Calculated properties

With PBE, we obtain for AgAuCd2Sb2 [P-4m2, No. 115] a ΔE_mix vs. F-43m AuCdSb and F-43m AgCdSb of 2.042 meV/atom.